Calculated properties

Q: What does PBEsol+D4 give for cubic Mg3HgS4 (P-43m) (remark: without LO-TO splitting)?
A: The highest Γ-point phonon frequency is 354 cm^-1.

Task: estimate the PBEsol+DMFT result for tetragonal TiTaCo2Ge2 (P4mm).
Answer: maximum PM-phase persistent d-shell moment 0.135 Bohr magnetons, largest instantaneous d-shell moment m_inst 1.611 Bohr magnetons and ratio of the quasiparticle effective mass to the band mass 1.263

Task: estimate the SCAN+rVV10 result for triclinic CuInSiTe3Se (P1) (remark: doubtful: it includes the strain energy of another functional's geometry).
Answer: ΔH_f -0.24 eV per atom

Task: estimate the SevenNet-l3i5 (machine-learned potential) result for LaPtGe2Al (I4mm).
Answer: compression modulus 96 GPa

Q: What does DFT (r2SCAN) give for tetragonal LaRhAs (I4_1md) (-2.25% biaxial strain in the (001) plane)?
A: The mean density of states in a window of roughly ±0.2 eV centred on E_F is 0.483 states/eV per atom, the strain energy per atom is 7.591 meV/atom and the mean in-plane stress σ_∥ (positive = tensile) is -2.450 GPa.

Q: What does PET-OMat-S (machine-learned potential) give for tetragonal GaAl3P2Sb2 (P-4m2)?
A: The V/N is 25.1 Å^3/atom.

Q: What does DFT (r2SCAN) give for CaIrPtSi2 (I-4m2)?
A: The V/N is 16.8 Å^3/atom.

Task: estimate the MS-B86bl result for HfPt3Zr4N2 (Fmmm).
Answer: ΔH_f -0.46 eV per atom

Q: What does rev-vdW-DF2 give for Al2TeS (C2/m)?
A: The compression modulus is 28 GPa.

Q: What does r2SCAN+rVV10 give for cubic Co7Ag (Fm-3m)?
A: The V/N is 11.5 Å^3/atom.

Q: What does PET-OMAD-S (machine-learned potential) give for monoclinic BaSrGeSe4 (Pm)?
A: The V/N is 29.0 Å^3/atom.

Task: estimate the M06-SX result for cubic cadmium bromide (Fm-3m).
Answer: calculated E_g (direct) 2.598 eV
Measurements on CdBr2 (R-3m) find a band gap of 4.47 eV.